reaction AlI* → Al* + I* on Al/Cu-terminated θ-CuAl2(101) | rev-vdW-DF2 | dTS(Al-I), breaking bond: 2.83 Å | magnitude of the imaginary frequency at the transition state in the rigid-slab approximation: 26 cm^-1 | Bader charge on the adsorbate in the transition state (net): -0.11 e | zero-point energy contribution to the forward activation barrier: -0.01 eV